Calculated properties

DFT (r2SCAN) run on Ga3Al3N5P in P3m1, No. 156 finished: a = 3.249 Å, c = 16.07 Å, theoretical density = 4.422 g/cm^3, mean nearest-neighbor separation = 1.945 Å